A neutral S interstitial ($\mathrm{S_{i}}$) in Mg$_2$OS (#59) (32-atom cell) was studied in hybrid DFT (HSE06), where its calculated maximum gap around the Fermi energy equals 4.093 eV and its calculated gap between the highest occupied and lowest unoccupied levels equals 4.093 eV.